compound, case, method, result
fourth transition state in the aqueous oxidation of the In-P bond of In(OH)2(H2O)-PH2 (a cluster model of InP) by HO2⁻, "3 further explicit waters, etchant at 1 mol/L, multistep oxidation; at this point: In-P breaks", B3LYP-D4/C-PCM, In-P bond distance (bond to the leaving group) 3.680 Å; magnitude of the unstable-mode frequency 54 cm-1
intermediate in the aqueous cleavage of the In-P bond of InCl2(H2O)-PH2 (a cluster model of InP) by acid hydrolysis with H3O⁺, "3 further explicit waters, etchant at 1 mol/L, hydrolysis; at this point: with the bond whole and no new group other than water on the metal", B3LYP-D4/C-PCM, In-P bond distance (bond to the leaving group) 2.673 Å